Simulation summary

formula	space group	system	theory	effective mass of electrons [m0]
TiGaCl6	R3	-	r²SCAN+rVV10	2.85
GaB5N6	P-62m	-	DFT (LDA)	0.96
Cd2TiGeO6	R3	-	PBEsol+U	0.31
GaScO3	Cm	on the lattice of GaAlO3	DFT-PBEsol	0.43